| formula | space group | functional | hydrostatic pressure coefficient of the energy gap [meV/GPa] | computed volumetric deformation potential of the energy gap [eV] | computed a_V (lowest direct gap) [eV] | bulk modulus [GPa] |
|---|---|---|---|---|---|---|
| MgCuP | #186 | DFT-r2SCAN | 26.5 | -2.48 | -6.00 | 93.5 |